{"formula": "In3NAs2", "sg": "#119", "case": "(1 0 0) surface, film 8.1 angstroms in thickness", "xc": "DFT-r2SCAN", "average nearest-neighbor distance ⟨d_NN⟩ [Å]": 2.384, "film thickness t from the outermost nuclear positions [Å]": 6.872, "min. internuclear distance [Å]": 2.131}